{"formula": "ScCu3In2O6", "sg": "C2/m", "case": "N substituting for O (site 1 of 2), 1 in 18", "xc": "r2SCAN", "net spin magnetic moment per cell [μB]": 1, "largest local spin magnetic moment μ_spin [μB]": 0.193}
{"formula": "alpha-beryllium chloride", "sg": "Ibam, no. 72", "case": "Se atom occupying a Cl lattice site (Se_Cl), with 12.5% selenium", "xc": "PBE+D3(BJ)", "net spin magnetic moment per cell [μB]": 1, "largest local spin magnetic moment μ_spin [μB]": 0.513}
{"formula": "ordered Ga₀.₅Al₀.₅P₀.₅As₀.₅", "sg": "P3m1, no. 156", "case": "Si atom occupying a Ga lattice site (Si_Ga) (next to 3 As and 1 P), site fraction 1/8", "xc": "r2SCAN", "remark": "doubtful", "net spin magnetic moment per cell [μB]": 0.318, "largest local spin magnetic moment μ_spin [μB]": 0.029}
{"formula": "ordered Mg₀.₄Zn₀.₆O", "sg": "Imm2, no. 44", "case": "N atom occupying an O lattice site (N_O) (next to 3 Mg and 1 Zn), with 20% nitrogen", "xc": "mBJ", "net spin magnetic moment per cell [μB]": 1, "largest local spin magnetic moment μ_spin [μB]": 0.709}
{"formula": "MgCd5S3Se3", "sg": "P3m1", "case": "neutral H interstitial, 36-atom cell", "xc": "WC", "remark": "doubtful: the moment doesn't fit the electron count, so bands are partly filled on this k-mesh", "net spin magnetic moment per cell [μB]": 0.778, "largest local spin magnetic moment μ_spin [μB]": 0.218}
{"formula": "M'-YTaO4", "sg": "P2/c", "case": "neutral Y-on-Ta antisite, 24-atom cell", "xc": "r2SCAN", "net spin magnetic moment per cell [μB]": 2, "largest local spin magnetic moment μ_spin [μB]": 0.527}
{"formula": "C₃GeSi₂", "sg": "P3m1, no. 156", "case": "neutral Ge monovacancy (V_Ge), supercell size: 24 atoms", "xc": "LDA", "remark": "doubtful: the moment doesn't fit the electron count, so bands are partly filled on this k-mesh", "net spin magnetic moment per cell [μB]": 0.823, "largest local spin magnetic moment μ_spin [μB]": 0.179}
{"formula": "ordered AlP₀.₂₅As₀.₇₅", "sg": "Amm2, no. 38", "case": "neutral Al monovacancy (V_Al) (next to 4 As), supercell size: 64 atoms", "xc": "LDA", "remark": "doubtful", "net spin magnetic moment per cell [μB]": 0.357, "largest local spin magnetic moment μ_spin [μB]": 0.081}
{"formula": "ordered Ge₁.₅Si₁.₅N₄", "sg": "R3, no. 146", "case": "neutral Si monovacancy (V_Si), supercell size: 28 atoms", "xc": "PBEsol", "net spin magnetic moment per cell [μB]": 4, "largest local spin magnetic moment μ_spin [μB]": 0.485}
{"formula": "2H-silicon carbide", "sg": "P6₃mc, no. 186", "case": "In atom occupying a Si lattice site (In_Si), site fraction 1/18", "xc": "HSE06", "remark": "doubtful", "net spin magnetic moment per cell [μB]": 0.000, "largest local spin magnetic moment μ_spin [μB]": 0.000}
{"formula": "LiZnPS4", "sg": "I-4", "case": "neutral Li interstitial, 35-atom cell", "xc": "PW91", "remark": "doubtful: the moment doesn't fit the electron count, so bands are partly filled on this k-mesh", "net spin magnetic moment per cell [μB]": 0.533, "largest local spin magnetic moment μ_spin [μB]": 0.021}
{"formula": "ordered InTe₀.₁₂₅S₀.₁₂₅Se₀.₇₅", "sg": "P3m1, no. 156", "case": "neutral In monovacancy (V_In) (site 4 of 8), supercell size: 48 atoms", "xc": "PBEsol+D3", "remark": "doubtful", "net spin magnetic moment per cell [μB]": 0.374, "largest local spin magnetic moment μ_spin [μB]": 0.077}
{"formula": "K2MgH4", "sg": "I4/mmm", "case": "Ca substituting for K, under +3.6% of biaxial strain in the (001) plane, 1 in 18", "xc": "PBEsol", "remark": "doubtful", "net spin magnetic moment per cell [μB]": 0.121, "largest local spin magnetic moment μ_spin [μB]": 0.003}
{"formula": "chalcopyrite silver aluminum telluride", "case": "Hg atom occupying an Ag lattice site (Hg_Ag), with 12.5% mercury", "xc": "r2SCAN", "remark": "doubtful: the moment doesn't fit the electron count, so bands are partly filled on this k-mesh", "net spin magnetic moment per cell [μB]": 0.501, "largest local spin magnetic moment μ_spin [μB]": 0.129}
{"formula": "ordered GaSe₀.₅S₀.₅", "sg": "P-6m2, no. 187", "case": "Sn atom occupying a Ga lattice site (Sn_Ga) (next to 1 Ga and 3 Se), site fraction 1/16", "xc": "PBE+D3(BJ)", "remark": "doubtful: the moment doesn't fit the electron count, so bands are partly filled on this k-mesh", "net spin magnetic moment per cell [μB]": 0.541, "largest local spin magnetic moment μ_spin [μB]": 0.030}
{"formula": "wurtzite AlN", "sg": "P63mc", "case": "Sn substituting for Al, 1 in 18", "xc": "PBE", "net spin magnetic moment per cell [μB]": 0.926, "largest local spin magnetic moment μ_spin [μB]": 0.458}